The reaction O-Ni(C5H5)* + H2O → O-Ni(OH)* + CpH (co-reactant's ligand exchange; following O-H* + NiCp2 → O-Ni(C5H5)* + CpH; the grafted Ni is bonded to one O of the surface) on hydroxylated α-cristobalite SiO₂(101) with 4.9 single silanols per nm² (1.63 nm² simulation cell) was studied in ωB97M-V//r2SCAN+rVV10 (remark: r2SCAN+rVV10 missed its lab check on barriers; a higher saddle may lie on the way), where its Ea from the adsorbed state equals 1.45 eV, its saddle-point energy relative to the separated reactants equals 0.61 eV, its reverse reaction barrier relative to the adsorbed product state equals 0.51 eV and its overall energy barrier including desorption (largest rise from any state to a later one) equals 1.45 eV.